HSE predicts that Br₄ClIn₃Na₂ (No. 12) (remark: doubtful: it includes the strain energy of another functional's geometry) has a ΔE_mix vs. C2/m Na₂In₃Br₅ and C2/m Na₂In₃Cl₅ of 5.593 meV atom⁻¹.